Calculated properties

According to PW91, Ti2CN (P4/mmm) has an enthalpy of formation of -1.53 eV/atom.
At the WC level, hexagonal zirconium nitride (ZrN) (P63/mmc) (remark: doubtful: it includes the strain energy of another functional's geometry) shows an enthalpy of formation of -1.90 eV/atom. When ZrN (Fm-3m) is measured, the formation enthalpy is -87 kcal/mol, or -1.89 eV/atom (298 K).